First-principles data

With PET-OMat-S (machine-learned potential), we obtain for N6Zn [#5] a lowest optical phonon at the zone centre (negative if imaginary) of 50.03 cm⁻¹.
Calculations on 2H-MoTe2 [P63/mmc] (-0.5% uniaxial strain along [0001]) with PBEsol on HSE06 bands+SOC yield an electron mobility at 300 K (across the stress, on average) of 147.7 cm²/(V s), a hole mobility at 300 K (mean over directions) of 84.34 cm²/(V s), a hole mobility at 300 K (along the stress) of 51.18 cm²/(V s) and a hole mobility at 300 K (across the stress, on average) of 100.9 cm²/(V s).
With GGA-PBEsol, we obtain for AlIn6Sb7 [#160] a bulk modulus of 44 GPa.
Calculations on Ga2GeHf8Si [#89] with TPSS yield a calculated band gap of 0.0 eV.
With HISS, we obtain for Ag4GeNi4 [#139] (remark: doubtful: it relaxed to a cell whose proportions differ from the given one's by over 8%) a calculated band gap of 0.0 eV.
With AM05, we obtain for Al3As2N [#119] (+0.75% uniaxial strain along [110]) a calculated band gap of 0.3 eV.
With MS-PBEl, we obtain for CrRbS2 [#160] (-1% biaxial strain in the (10-10) plane) a net moment of 0.8 μB/atom.
Calculations on BrCl3CsMgRb [#107] (+3% biaxial strain in the (001) plane) with LAK yield a calculated smallest direct gap of 5.269 eV.
Calculations on PbMg5Se6 [C2/m] with HSE06 hybrid DFT yield a calculated smallest direct gap of 3.191 eV and a hole mass (harmonic mean over directions) of 0.597 m_e.
With HSE06 hybrid DFT, we obtain for AuHf4Ir [#123] (+2% uniaxial strain along [001]) a volume of 20 Å³/atom.
Calculations on In3Tl3AlAs7 [R3m] with HISS yield a calculated band gap of 0.0 eV.
With TPSS, we obtain for TiCr2SiC4 [P3m1] a calculated band gap of 0.0 eV.